Calculated properties

[r2SCAN+rVV10] C10H14FN5O5 (P21): energy separation between the two highest valence bands = 0.09 eV
[r2SCAN+rVV10] monoclinic In6CaTe10 (C2, monoclinic): energy separation between the two highest valence bands = 0.13 eV
[r2SCAN+rVV10] Rb2Au2ZrSe4 (C222): energy separation between the two highest valence bands = 0.28 eV
[r²SCAN] orthorhombic KMoO6As (Pnma, orthorhombic): energy separation between the two highest valence bands = 0.00 eV
[r2SCAN+rVV10] triclinic TiRb2Se2S (P-1, triclinic): energy separation between the two highest valence bands = 0.03 eV
[r²SCAN] tetragonal AlGaMgO4 (P4122, tetragonal): energy separation between the two highest valence bands = 0.00 eV
[r2SCAN+rVV10] monoclinic Cd2SrRb2Te4 (C2/m, monoclinic): energy separation between the two highest valence bands = 0.04 eV
[r²SCAN] trigonal AgIrRb2H6 (P-3m1, trigonal): energy separation between the two highest valence bands = 0.00 eV
[r²SCAN] trigonal TlCs3Te2O8 (P-3m1, trigonal): energy separation between the two highest valence bands = 0.50 eV
[r²SCAN] half-Heusler ZrNiGe (F-43m): energy separation between the two highest valence bands = 0.00 eV
[r2SCAN+rVV10] BaAg2SiSe2S2 (C2): energy separation between the two highest valence bands = 1.34 eV
[r²SCAN] trigonal InSiO3 (P-31m, trigonal): energy separation between the two highest valence bands = 0.83 eV